diffusion of the interstitial Cu along the Σ7 (321)[-111] symmetric tilt grain boundary in rock-salt TiN; PBEsol (remark: not checked against measurements); migration barrier (along [-111]) 2.79 eV
amorphous In-Ga-Zn oxide (In:Ga:Zn = 4:1:1), Ga atom (bonded to 6 O; to 5 O without the defect; 2.66 Å from the defect) at interstitial H (charge +1; as a hydroxyl; nearest metals Ga at 2.7 Å, In at 2.7 Å, In at 2.8 Å, In at 2.9 Å and In at 3.0 Å); r2SCAN (remark: not checked against measurements; a learned potential made the glass; includes a lasting rearrangement of the glass; without the cell's charged background, about 0.2 eV higher per unit of positive charge; with the core hole its sign may differ); initial-state Ga 1s binding-energy shift (relative to its element's mean in the defect-free film) 0.45 eV; initial-state Ga 1s binding-energy shift (relative to the same atom without the defect) 0.22 eV
amorphous InGaZnO4 of low density (4.75 g/cm³), O atom (neighbours Ga at 1.82 Å (which has 4 O), Ga at 1.83 Å (4 O); 3.11 Å from the defect) at an O vacancy (charge 0; the missing O was bonded to 2 In, 1 Ga and 1 Zn; nearest metals Ga at 2.0 Å, Zn at 2.5 Å, In at 2.6 Å, In at 2.9 Å and Zn at 3.3 Å), 1 eV broadening, energy scale calibrated to ZnO's measured peak; r2SCAN with half a core hole (remark: such values missed their lab check; a learned potential made the glass); onset of the O K-edge absorption (where the cross-section reaches 0.25 Mb) 531.05 eV; centroid of the O K-edge absorption (over 528 to 548 eV) 538.75 eV; peak energy of the O K-edge absorption (1st of 2 peaks) 535.7 eV; peak energy of the O K-edge absorption (2nd of 2 peaks) 541.4 eV
interfacial In dangling bond backed by two P and one O, with Cl added, in HfO2 on In-terminated InP(001), site in InP, distance to interface 2 = 1.0 Å, lower (001) face terminated by cations, next to HfO2; HSE06 (remark: one site in one model; the carrier is trapped on other atoms nearby; the site was built around H, so may be tight; a lower structure may be missing; the passivant also bonds to other atoms; not checked against measurements); binding energy (positive if bound) relative to a free Cl atom (charge 0 before and after) 3.47 eV
the gas-phase abstraction Zn(C2H5)2 + O → Zn(CH3CH)(C2H5) + OH; CCSD(T)//ωB97X-D3(BJ); reaction enthalpy at 298 K -26.0 kJ/mol
amorphous In-Zn oxide (In:Zn = 1:5), Zn atom (bonded to 4 O; 3.87 Å from the defect) (the higher in coupling of 2 such) at interstitial H (charge +1; as a hydroxyl; nearest metals Zn at 2.4 Å, Zn at 2.4 Å, Zn at 2.6 Å, Zn at 2.6 Å and In at 2.7 Å); HSE06 on r2SCAN geometries (remark: such values missed their lab check; a learned potential made the glass); quadrupole coupling C_Q of ⁶⁷Zn 27.7 MHz
amorphous multicomponent oxide with In, Ga and Zn cations in a mole ratio of 1:3:2, Ga atom (bonded to 4 O; 1.93 Å from the defect) at an O vacancy (charge +2; the missing O was bonded to 2 Ga and 1 Zn; nearest metals Ga at 1.9 Å, Zn at 2.1 Å, Ga at 2.6 Å, Ga at 3.2 Å and Zn at 3.3 Å); HSE06 on r2SCAN geometries (remark: such values missed their lab check; a learned potential made the glass); quadrupole coupling C_Q of ⁷¹Ga 32.7 MHz
BP (F-43m) with S on 3.12% of the P sites (1.3×10²¹ cm⁻³), periodic array of neutral dopants, at the undoped r2SCAN lattice, no spin-orbit coupling; TASK on r2SCAN geometries (remark: not checked against measurements); dopant scattering potential for electrons (rms matrix element times cell volume, between states 0.69 Å⁻¹ apart and 0.04 eV from the band edge) 11 eV Å³
4H-SiC(0001), with one OH on each top Si atom, ordered monolayer of the silanetriol C2H8O3Si (O-H* + R-Si(OH)3 → O-Si(OH)2R* + H2O, R = ethyl), 4.88 molecules per nm², 2 per cell; BEEF-vdW on rev-vdW-DF2 geometries (remark: this kind of calculation missed its lab check; on the hexagonally stacked one of this polytype's two terraces; such changes were mostly too negative; the silanes aren't cross-linked; the uncoated slab has two close forms, which differ in work function); change in work function on coating (the step in the vacuum level, with no band bending) -0.15 eV
reaction Hf(HN(CH3)2)(N(CH3)2)3N* → Hf(N(CH3)2)3N* + HN(CH3)2* on Hf/N-terminated HfN(100); optB88-vdW//rev-vdW-DF2 (remark: the same calculation in rev-vdW-DF2 missed its lab check; only an estimate, as no saddle converged); activation barrier from the adsorbed reactant 0.95 eV
(101) surface of α-cristobalite SiO2 with 4.9 Q³ silanols/nm², band of the antisymmetric Al-Cl stretch of Cl bonded to Al (mixed with the Al-O stretch of OH bonded to Al and Si; one mode per cell) at the reacting site after the step O-SiMe3* + AlCl3 → O-AlCl2* + SiMe3Cl (earlier: SiMe3(NMe2) binds at O-H and loses NMe2 as HNMe2), cell covering 1.6 square nanometres; PBEsol (remark: the product may have lower forms); mean length of the stretching bonds 2.132 Å
α-Al2O3 (0001) (hydroxylated, bridging OH: 15.3 nm⁻²), surface O atom (bonded to 2 Al; accepting an H bond from F, accepting an H bond from O; level with the adsorbate-free surface's top heavy atom) beside reacted atomic F (turned into HF (with H from the slab, with no bond to the surface)), surface coverage 0.73 nm⁻²; r2SCAN ΔSCF on r2SCAN+rVV10 geometries (remark: its lab check passed, but had no case like this; other products may be lower; less sure, as electrons probably drifted into a level that the hole pulls down; about the mean of a spin-split line); core-level O 1s binding energy (from the vacuum level of the adsorbate-free surface, calibrated to one measured line) 533.22 eV; core-level O 1s binding-energy shift (relative to the substrate's own line) -1.02 eV; final-state (screening) part of the O 1s shift (relative to the substrate's own line) -2.84 eV
HfO2 [Pca2_1, No. 29], nearest-neighbor Al_Hf–V_O pair, charge +2, spin 1/2, on the O site with 4 Hf at a mean 2.18 Å, about C1 symmetry, nucleus: O with 3 Hf at 2.05 to 2.25 Å, 2.62 Å from the atom with the most spin; DD-PBE0 on HSE06 geometries (remark: the electron may be partly the host's own); isotropic ¹⁷O hyperfine coupling a -14.5 MHz; axial ¹⁷O hyperfine coupling b (A∥ = a + 2b) -11.1 MHz; quadrupole coupling eQVzz/h of ¹⁷O 1.76 MHz; net spin on the atom (in its Voronoi cell) 0.063 electrons
monoclinic ZrO2 [P2_1/c, No. 14], point defect Cl_O, 3-coordinate O site, mean O–Zr bond length 2.09 Å, spin-only moments 1 μB (charge +2) and 0 μB (charge +1); HISS (remark: one charge is never the lowest (negative U); the host also self-traps holes; such values missed their lab check); vertical photoionization energy (hole release from charge +2) 2.40 eV
amorphous In-Ga oxide (In:Ga = 2:1), In atom (bonded to 5 O at 2.06 to 2.27 Å), defect-free, quenched sample 5; r2SCAN with semicore states (remark: such values missed their lab check, which had only other elements; a learned potential made the glass); quadrupole coupling C_Q of ¹¹⁵In 121 MHz
amorphous ternary oxide containing gallium and zinc in a mole ratio of 1 to 2, O atom (of a hydroxyl; neighbours Ga at 1.92 Å (which has 4 O), Zn at 2.12 Å (4 O), Zn at 2.34 Å (5 O); H at 0.974 Å; 0.97 Å from the defect) at interstitial H (charge -1; as a hydroxyl; nearest metals Zn at 2.5 Å, Ga at 2.5 Å, Zn at 2.6 Å, Zn at 2.7 Å and Zn at 3.0 Å); HSE06 on r2SCAN geometries (remark: such values missed their lab check; a learned potential made the glass; metals trap two of the electrons, and in HSE06 such forms are almost never as stable as charge +1; includes a lasting rearrangement of the glass); quadrupole coupling C_Q of ¹⁷O -6.36 MHz; field-gradient asymmetry η 0.53